Calculated properties

Fe18CoGa4Te4 [P4/mmm] by r2SCAN → formation energy 0.0 eV/atom
GdCu18In9Ga8O36 [P-3m1] by r2SCAN → formation energy -1.4 eV/atom
2H-NaTaS2 by r2SCAN → formation energy -1.4 eV/atom
Be6BN4 [P3m1] by r2SCAN → formation energy -0.9 eV/atom
Sc2SeS [R3m] by r2SCAN → formation energy -2.0 eV/atom
Ag2HgGeSe2S2 [P1] by r2SCAN → formation energy -0.3 eV/atom
MgMo3Se4 [P-1] by r2SCAN → formation energy -0.8 eV/atom
ScCu2Ga [P4/mmm] by r2SCAN → formation energy -0.2 eV/atom
Sr3As4Te3 [P2/c] by r²SCAN+rVV10 → formation energy -1.2 eV/atom
Cu5InSi2Se8 [P1] by HSEsol → formation energy -0.4 eV/atom
Sr5CdIr4O18 [C2] by r2SCAN → formation energy -1.7 eV/atom
K2BeTiO4 [Pca2_1] by r²SCAN+rVV10 → formation energy -2.7 eV/atom